Computed values

Crystal  System  Theory  Remark  Result
Ru(0001) with 1.0 F per nm² on its terrace  etch step *RuF4 + *F → RuF5(g) (the Ru is an adatom, and takes F from the terrace), 1.01 nm² cell  RPBE//r2SCAN+rVV10  not checked against measurements; its electronic state is in doubt; other bonds change too; the open-shell product is less sure  reaction energy to the separated products 2.92 eV
a-Al2O3 with an OH site density of 7.2 sites/nm²  reaction O-H* + MoO2Cl2 → O-MoO2Cl* + HCl at a full inhibitor layer of HCOOH (bound by HCOOH + OH* → CHO2* + H2O; 4.5 per nm²), less one molecule per cell,, 1.11 nm² supercell  r2SCAN+rVV10  not checked against measurements; one patch of a glass that a learned potential made; the slab has a lower form  ΔEr for forming the adsorbed products from the non-interacting reactants -0.19 eV; net reaction energy with reactants and products at infinite separation 0.33 eV
amorphous Si3N4 with 4.3 NH2 and 4.3 NH per nm², carrying the product of Mo(CO)6 → Mo(CO)5* + CO  reaction Mo(CO)5* + H2 → Mo(CO)4(H2)* + CO, 1.16 nm² supercell  ωB97M-V//r2SCAN+rVV10  not checked against measurements; its edge-sharing tetrahedra may be unusually reactive; one patch of a glass that a learned potential made; the slab has a lower form  ΔEr for forming the adsorbed products from the non-interacting reactants 0.57 eV; net reaction energy with reactants and products at infinite separation 0.81 eV; by-product desorption energy 0.24 eV
Si44N62H26 model of a-SiN:H with 20% hydrogen content  reaction Si-N + CH3OH → Si-OCH3 + H-N of one molecule with one Si-N bond, at one 1.79 Å bond picked for a low transition state and for a low product, with the attacked Si bonded to 1 H and 3 N, and the leaving N to 1 H and 2 Si at angles of 109° and 136° to the bond  rev-vdW-DF2 on r2SCAN+rVV10 geometries  the same calculation in r2SCAN+rVV10 missed its lab check on reaction energies; the glass is a bond-switching model; the molecule falls apart with next to no barrier; includes a lasting rearrangement of the glass  ΔrE relative to the infinitely separated molecule and glass, negative if exoergic -0.98 eV
bare Mo(110)  reaction Ru(tmm)(CO)3 → Ru(tmm)(CO)2* + CO* (Ru(tmm)(CO)3 = tricarbonyl(trimethylenemethane)ruthenium) at a full inhibitor layer of butanal (bound by butanal → C4H7O* + ½ H2; 5.9 per nm²), less one molecule per cell,, 1.54 nm² cell  r2SCAN+rVV10  not checked against measurements; a spectator ligand has slipped on or left its metal; the inhibitors move aside, over an unknown barrier  ΔEr for forming the adsorbed products from the non-interacting reactants 0.12 eV
the reaction CN* → C* + N* on Al-terminated RuAl(100)  -  optB88-vdW//rev-vdW-DF2  not checked against measurements  ΔE_rxn (species adsorbed separately) 0.76 eV
a-SiO2 with an OH site density of 4.1 sites/nm²  reaction OH* + EtSH → SEt* + H2O (EtSH = ethanethiol), 1.45 nm² supercell  rev-vdW-DF2//r2SCAN+rVV10  not checked against measurements; one patch of a glass that a learned potential made; the slab has a lower form  ΔEr for forming the adsorbed products from the non-interacting reactants 0.41 eV; net reaction energy with reactants and products at infinite separation 0.47 eV; by-product desorption energy 0.06 eV
*CH2CHC → *CH2CC + *H over Ir(211)  -  RPBE//rev-vdW-DF2  not checked against measurements  ΔE_rxn (species adsorbed separately) -0.38 eV
a-HfO2 with an OH site density of 6.7 sites/nm²  reaction O-[C3H9Si]* + Hf(NMe2)4 → O-Hf(NMe2)3* + [C3H9Si]NMe2 (Hf(NMe2)4 = tetrakis(dimethylamido)hafnium) at a full inhibitor layer of (dimethylamino)trimethylsilane (bound by SiMe3(NMe2) + H* → SiC3H9* + C2H7N; 2.5 per nm²), 1.19 nm² supercell  ωB97M-V//r2SCAN+rVV10  not checked against measurements; one patch of a glass that a learned potential made; other bonds change too  ΔEr for forming the adsorbed products from the non-interacting reactants -0.48 eV; net reaction energy with reactants and products at infinite separation -0.19 eV
SiF3CH3(ads) → CH3(ads) + SiF3(ads) on CoSi2(111) with Si termination  -  r2SCAN+rVV10//rev-vdW-DF2  not checked against measurements  ΔE_rxn (species adsorbed separately) -0.71 eV
decomposition CH3NCH* → CH3NC* + H* over Al-terminated γ-TiAl(110)  -  rev-vdW-DF2  not checked against measurements  ΔE_rxn (species adsorbed separately) -0.40 eV
reaction CN* → C* + N* on Si-terminated C54-TiSi2(111)  -  optB88-vdW//rev-vdW-DF2  not checked against measurements; the surface itself rearranges  ΔE_rxn (species adsorbed separately) -1.31 eV
pristine (100) surface of TiN  reaction MoCp2H2 → MoH2(C5H5)* + C5H5* (MoCp2H2 = bis(cyclopentadienyl)dihydridomolybdenum), 1.16 nm² supercell  r2SCAN+rVV10  not checked against measurements  ΔEr for forming the adsorbed products from the non-interacting reactants -2.32 eV
*CHCHCHCO → *CHCHCHC + *O over Cu(111)  -  rev-vdW-DF2  not checked against measurements  ΔE_rxn (species adsorbed separately) 0.66 eV
clean W(110)  reaction [S]* + Mo(NMe2)4 → NMe2* + [S]Mo(NMe2)3* (Mo(NMe2)4 = tetrakis(dimethylamido)molybdenum) at a full inhibitor layer of butanethiol (bound by BuSH → C4H9* + S* + ½ H2; 2.7 per nm²), 1.48 nm² supercell  optB88-vdW//r2SCAN+rVV10  not checked against measurements  ΔEr for forming the adsorbed products from the non-interacting reactants -1.07 eV; net reaction energy with reactants and products at infinite separation 1.35 eV
reaction TiF2* + H* → TiF* + HF* on the Si/Ti-terminated Ti5Si3(0001) surface  -  optB88-vdW//rev-vdW-DF2  this method puts whole depositions too far uphill; the program warned about an electronic state  ΔE_rxn (species adsorbed separately) 3.15 eV
the reaction C2H2* → 2 CH* on Rh(111) precovered with 23.8 B per nm²  1.01 nm² cell  rev-vdW-DF2  not checked against measurements; the surface itself rearranges; the layer rearranges into a lower form than its reference; the layer has a lower arrangement that the search missed  ΔE_rxn (species adsorbed separately) -0.26 eV
hydrogen-free a-SiOC containing 9 at.% carbon (Si42C10O64 cell)  reaction Si-O + H2 → Si-H + H-O of one molecule with one Si-O bond, one typical bond, r = 1.61 Å, θ(Si–O–Si) = 121°, nearest neighbors of attacked Si: 4 O, of leaving O: 2 Si  r2SCAN+rVV10  this method missed its lab check on reaction energies; the glass is a bond-switching model; the attacked bond doesn't fully break  ΔrE relative to the infinitely separated molecule and glass, negative if exoergic 1.64 eV
Si28B24N54C8H10 model of amorphous SiBCN with 8 at.% hydrogen  reaction Si-N + NH3 → Si-NH2 + H-N of one molecule with one Si-N bond, one bond chosen as representative, 1.75 Å long, coordination 4 N at the attacked Si and 3 Si at the leaving N, angles to the bond at that N 99° and 125°  PBE0-D3(BJ) on r2SCAN+rVV10 geometries  the same calculation in r2SCAN+rVV10 missed its lab check on reaction energies; the glass is a bond-switching model; this glass's gap and easiest reactions may be those of defects; the attacked bond doesn't fully break; the search may have missed a lower form  ΔrE relative to the infinitely separated molecule and glass, negative if exoergic 3.62 eV
the reaction CH3F* → CH3* + F* on Si-terminated MnP-type RhSi(011) (axes b < a < c)  -  r2SCAN+rVV10//rev-vdW-DF2  not checked against measurements  ΔE_rxn (species adsorbed separately) -2.82 eV
Ge(001)-(2×1):H (H-capped apart from the reacting sites, first atom dimer-bonded to one Sn)  reaction Cl* + H* → HCl(g) (recombinative desorption) at neighbouring atoms of two dimers in one row (Ge-Cl and Ge-H), 2.56 nm² surface cell  RPBE//r2SCAN+rVV10  not checked against measurements  reaction energy to the separated products 1.58 eV
Si(100)-(2×1) surface with every surface dimer terminated by one F per atom  etch step (*Ge)SiF3 → *GeF + SiF2(g) (SiF2 leaving; once the site has reacted with 2 F2; Ge in place of two of the site's Si neighbours), 1.18 nm² surface cell  r2SCAN+rVV10  this method missed its lab check on desorption; other bonds change too  reaction energy to the separated products 3.50 eV
reaction Pt(CH3)2(cod)* + H* → Pt(CH3)(cod)* + CH4* on Si-terminated PtSi(011) (axes b < a < c)  cod: 1,5-cyclooctadiene  RPBE//rev-vdW-DF2  this method puts whole depositions too far uphill  ΔE_rxn (species adsorbed separately) -0.67 eV
the reaction Al(Me-amd)* → Al* + Me-amd* on Al/Ni-terminated NiAl(110)  Me-amd: N,N'-dimethylacetamidinate  optB88-vdW//rev-vdW-DF2  this method puts whole depositions too far uphill  ΔE_rxn (species adsorbed separately) 1.00 eV
clean Ge(100)-p(2×2) with buckled dimers  etch step Cl2(g) → 2 Cl (each on 1 Ge) (Cl2 breaking its Cl-Cl bond), 1.28 nm² surface cell  rev-vdW-DF2//r2SCAN+rVV10  not checked against measurements  reaction energy relative to the separated reactants -3.88 eV
decomposition of NH3* into NH2* and H* over Ni/Si-terminated NiSi(010) (lattice constants ordered b < a < c)  -  rev-vdW-DF2  not checked against measurements  ΔE_rxn (species adsorbed separately) -0.31 eV
monolayer WSe2  etch step F2(g) → 2 F (together on 1 Se) (F2 breaking its F-F bond), 1.51 nm² surface cell  HSE06-D3(BJ)//r2SCAN+rVV10  not checked against measurements  reaction energy relative to the separated reactants -1.80 eV
dissociation of adsorbed N(CH3)2 into adsorbed CH3NCH2 and H on the Al/Rh-terminated RhAl(110) surface  -  r2SCAN+rVV10//rev-vdW-DF2  not checked against measurements  ΔE_rxn (species adsorbed separately) -0.07 eV
Si2H6* → SiH3SiH2* + H* on O-precovered, Si-terminated tetragonal MoSi2(112) (7.3 O/nm²)  surface cell area 1.24 nm²  rev-vdW-DF2  not checked against measurements; the surface itself rearranges; the layer rearranges into a lower form than its reference; the layer has a lower arrangement that the search missed; may include a further rebuilding of the surface  ΔE_rxn (species adsorbed separately) -0.80 eV
amorphous Si44O66 cell representing SiOₓ at x = 1.5  reaction Si-Si + HF → Si-F + H-Si of one molecule with one Si-Si bond, lowest value found among bonds of this type  r2SCAN+rVV10  this method missed its lab check on reaction energies; the glass is a bond-switching model  ΔrE relative to the infinitely separated molecule and glass, negative if exoergic -1.96 eV
organosilica glass (SiCOH) with equimolar CH3 and Si (model composition Si22C22O33H66)  reaction Si-O + HCl → Si-Cl + H-O of one molecule with one Si-O bond, a single typical 1.61 Å bond between the attacked Si (bound to 3 O, 1 C) and the leaving O (bound to 2 Si, bond angle 149°)  rev-vdW-DF2 on r2SCAN+rVV10 geometries  the same calculation in r2SCAN+rVV10 missed its lab check on reaction energies; the glass is a bond-switching model  ΔrE relative to the infinitely separated molecule and glass, negative if exoergic 0.43 eV
AlN(0001), with NH2 on three in four of the top Al atoms and NH3 on the rest  reaction N-H* + MoOF4 → N-MoF4(OH)*, 1.00 nm² cell  rev-vdW-DF2//r2SCAN+rVV10  not checked against measurements; other bonds change too; the polar slab has an unscreened field  reaction energy from the separated reactants to the adsorbed products, with the surface annealed -0.96 eV